First-principles data

Cs₄SnTe₃S [R3m, no. 160] / PET-OMAD-S (machine-learned potential) / volume: 45.5 Å^3/atom
InAl₃O₆ [R3, no. 146], neutral Al antisite on the In site, 40-atom cell, from the pure elements / DFT-PBEsol / energy of formation: -3.55 eV
Ga₃Al₂P₅ [Cm, no. 8], (010) slab, 3.8 Å film / DFT-PBE / conduction band minimum below the vacuum level: 3.76 eV
YGa₄AlN₆ [Cm, no. 8], neutral vacancy on the Ga sublattice (site 2 of 2), 36-atom cell, from the pure elements / DFT (r2SCAN) / energy of formation: 7.49 eV
Fe₂ZnGe [P4/mmm, no. 123] / DFT (LDA) / net spin moment: 0.38 Bohr magnetons per atom
Hg2PBr [R3m], sheet, 1 layer / PBE+D3(BJ) / enthalpy of formation: -0.03 eV per atom
In₇AlAs₆Sb₂ [Pm, no. 6], neutral vacancy on the As sublattice (site 6 of 6), 32-atom cell, from the pure elements / PET-MAD-S 1.6 (machine-learned potential) / energy of formation: 2.65 eV
TaW2Mo [Cmm2], (010) surface, 11.3 Å film / DFT (LDA) / density of electronic states g(E) within roughly 0.2 eV on either side of the Fermi level: 0.685 states/eV per atom